DFT results

inward boron diffusion at NiAl(100) (Al-terminated), 1.5 B atoms/nm², from the lowest-energy site within 2.15 Å below the surface to the lowest-energy site at a depth of 2.15–4.3 Å
functional: r2SCAN+rVV10 on rescaled rev-vdW-DF2 geometries
remark: not checked against measurements; a host atom moved far off its site; metastable, as a structure with a displaced host atom lies lower; run without spin, though it may be magnetic; a lower route may have been missed
energy barrier for the entire pathway, neglecting zero-point vibrational energy: 0.93 eV

α-cristobalite SiO2(101) with 4.9 single silanols per nm², reaction O-Ni(C5H5)* + HCOOH → O-Ni(O2CH)* + CpH (co-reactant's ligand exchange; following O-H* + NiCp2 → O-Ni(C5H5)* + CpH; the grafted Ni is bonded to one O of the surface), 1.63 nm² cell
functional: ωB97M-V//r2SCAN+rVV10
remark: r2SCAN+rVV10 missed its lab check on barriers; a barrierless path may exist; a higher saddle may lie on the way; a spin crossing wasn't calculated; the path ends above the lowest product, and the step's own rise may be far lower
ΔE‡_overall, largest rise from any state to a subsequent one, desorption step included: 1.56 eV

H/Ge(110) at a coverage of one H on every top-layer Ge atom, etch step (*Ge)(*GeH)2Ge• + ClF3(g) → (*Ge)(*GeH)2GeF + ClF2(g) (the dangling bond taking F from ClF3), simulation cell of 1.36 nm²
functional: HSE06-D3(BJ)//r2SCAN+rVV10 with a ωB97M-V cluster correction
remark: r2SCAN+rVV10 missed its lab check on barriers; a structure isn't fully relaxed; no saddle was found; other bonds change too; semilocal DFT tends to lower or remove radicals' barriers
ΔE_overall (maximum of later-state minus earlier-state energy, incl. desorption): 2.46 eV

fluorinated monoclinic ZrO2(-111), with 18.0 F per nm², ligand transfer F* + TiCl4 → Cl* + TiFCl3, which hands Cl to a top Zr atom (originally bonded to 5 F and 3 O; already with 2 Cl in place of as many F), 1.33 nm² cell
functional: r2SCAN+rVV10
remark: this method missed its lab check on barriers; a lower path may exist; other bonds change too; the ligand ends on another atom; the products lie above the transition state; the saddle covers only part of the step; the starting surface has a lower form; the surface is metastable, as it has a lower form
max_(i<j) (E_j − E_i) along the reaction path, including desorption: 1.38 eV

(0001) face of β-Si₃N₄ bearing 6.0 NH₂ and 6.0 NH per 100 Å², reaction N-H* + Sn(tBu)(NMe2)3 → N-Sn(tBu)(NMe2)2* + HNMe2 (first ligand exchange), in-plane supercell area of 1.50 nm²
functional: rev-vdW-DF2//r2SCAN+rVV10
remark: r2SCAN+rVV10 missed its lab check on barriers; includes a rearrangement after desorption
effective activation barrier E_eff (maximum height of any state above any preceding state, desorption included): 1.26 eV

inward phosphorus diffusion at ScSi(010) (Sc-terminated), axes c < a < b, 1.7 P atoms/nm², from its most stable site on the surface to that 2.15 to 4.3 Å deep
functional: r2SCAN+rVV10 on rescaled rev-vdW-DF2 geometries
remark: not checked against measurements; run without spin, though it may be magnetic; the saddle leads to a state with a displaced host atom
energy barrier for the entire pathway, neglecting zero-point vibrational energy: 4.03 eV

hydrogen in-diffusion at Pd(111), adsorbed hydrogen at 10.1 atoms per nm² (6 per cell), only the most loosely bound atom below the surface, moving from its most favorable site at most 2.15 Å deep to the most favorable one between 2.15 and 4.3 Å deep
functional: BEEF-vdW on rescaled rev-vdW-DF2 geometries
remark: not checked against measurements
energy barrier for the entire pathway, neglecting zero-point vibrational energy: 0.18 eV

inward diffusion of Cl at the Si-terminated hexagonal MoSi2(10-11) surface, 1.4 Cl atoms/nm², from its most stable site on the surface to that up to 2.15 Å deep
functional: r2SCAN+rVV10 on rescaled rev-vdW-DF2 geometries
remark: not checked against measurements; a lower route may have been missed; the saddle leads to a state with a displaced host atom
energy barrier for the entire pathway, neglecting zero-point vibrational energy: 8.28 eV